DFT results

PBE+D3(BJ) gives tetragonal bismuth oxybromide (P4/nmm) ((001) plane strained biaxially by +2.4%, remaining dimensions unchanged) (remark: without LO-TO splitting) a highest phonon wavenumber at q = 0 (without LO–TO splitting) of 433 cm⁻¹. HSE06@PBE predicts that tetragonal silver metaborate (I-42d) has a computed bandgap of 2.8 eV.